Calculated properties

According to SevenNet-l3i5 (machine-learned potential), Zr3C2N (C2/m) has a volume per atom of 12.9 Å^3/atom.